Computed values

According to DFT-LDA, MgAgIn in F-43m has a bulk modulus of 67 GPa.
At the HSE level, SrPdAu4 in P-6m2 shows a bulk modulus of 102 GPa.
At the r²SCAN level, Ru2GaAl in P4/mmm shows a bulk modulus of 226 GPa.
According to PET-OMat-S+D3(BJ) (machine-learned potential), Ag2TeI6 in R-3, rhombohedral has a bulk modulus of 18 GPa.
At the PET-MAD-S 1.6 (machine-learned potential) level, BeMg3Se4 in I-42m, tetragonal shows a bulk modulus of 53 GPa.
At the PET-MAD-S 1.6 (machine-learned potential) level, Cu2CdGeTeSSe2 in Cm, monoclinic shows a bulk modulus of 59 GPa.
According to PET-OMAD-S (machine-learned potential), InAlO3 in R-3, rhombohedral has a bulk modulus of 193 GPa.
According to DFT-LDA, CsZnBiBr6 in P312, trigonal has a bulk modulus of 17 GPa.
According to GGA-PBEsol, TiZn2Ga in P4/mmm has a bulk modulus of 119 GPa.
At the GGA-PBEsol level, CuCdGaS3 in Cm, monoclinic shows a bulk modulus of 76 GPa.
At the PET-OMat-S (machine-learned potential) level, BeCdGe2Bi4 in I-4, tetragonal shows a bulk modulus of 38 GPa.
At the GGA-PBEsol level, FeAl2Si in P63/mmc shows a bulk modulus of 156 GPa.
At the PET-OMAD-S (machine-learned potential) level, ordered Mg0.5Hg1.5La in P4/mmm, tetragonal shows a bulk modulus of 52 GPa.
According to GGA-PBEsol, ordered GeS0.25Se0.75 in R-3m, rhombohedral has a bulk modulus of 68 GPa.
According to PET-OMAD-S (machine-learned potential), Tl4SbBi3 in P-43m, cubic has a bulk modulus of 32 GPa.
According to r²SCAN, SrCaHg2Sn2 in P3m1, trigonal has a bulk modulus of 45 GPa.
According to HSE, MgLaIrGe2 in I-4m2, tetragonal has a bulk modulus of 109 GPa.
At the rigid-ion Morse (force field) level, BaSr3Sn4O12 in P4/mmm shows a bulk modulus of 155 GPa.
According to GGA-PBEsol, SrPb2SnO in P4/mmm, tetragonal has a bulk modulus of 57 GPa.
According to MACE-MPA-0 (machine-learned potential), CsMg4As3 in P4/mmm, tetragonal has a bulk modulus of 23 GPa.
At the r²SCAN level, Nb2O5 in C2/m, monoclinic (remark: doubtful: a label or description may not fit the structure that was computed) shows a bulk modulus of 63 GPa.
At the PET-OMAD-S (machine-learned potential) level, NaLaLi2Cl6 in R3, rhombohedral shows a bulk modulus of 26 GPa.
According to PET-OMAD-S (machine-learned potential), SrAu2Al3 in P6/mmm, hexagonal has a bulk modulus of 84 GPa.
At the GGA-PBEsol level, CaIn2PbI3Br3 in P1 shows a bulk modulus of 17 GPa.
At the r²SCAN level, Rh4Ga3Ge in P4/mmm, tetragonal shows a bulk modulus of 205 GPa.
At the GGA-PBEsol level, Li2SiSe2S in Cc, monoclinic shows a bulk modulus of 33 GPa.
According to HSE, RhAgCu4 in F-43m, cubic has a bulk modulus of 138 GPa.
According to HSEsol, CaZn2AlSi in Imm2, orthorhombic has a bulk modulus of 74 GPa.
At the GGA-PBEsol level, Mg6In2N in P4/mmm, tetragonal shows a bulk modulus of 55 GPa.
At the MACE-MPA-0 (machine-learned potential) level, AgTlSe2 in R-3m shows a bulk modulus of 55 GPa.
At the GGA-PBEsol level, CaZnAsF in P4/nmm, tetragonal shows a bulk modulus of 65 GPa.
According to GGA-PBEsol, Pb3HfTi2O9 in P4mm has a bulk modulus of 112 GPa.